We ran r2SCAN+rVV10 on (dimethylamino)dimethyl(3,3,3-trifluoropropyl)silane adsorbed on OH-terminated amorphous HfO2 (6.7 OH nm⁻²) (surface cell area 1.19 nm²) (remark: one patch of a glass that a learned potential made) and found that its shortest N–Hf distance between the molecule and the surface (N in the molecule, Hf in the surface) is 2.68 Å, its max. Δd/d0 of the molecule's Si-N bonds on adsorption is 4 % and its Bader net charge of the adsorbate is 0.00 e.